Calculated properties

Within BLYP, LiSiNO in Pmmn is found to have an electron effective mass of 0.44 m_e.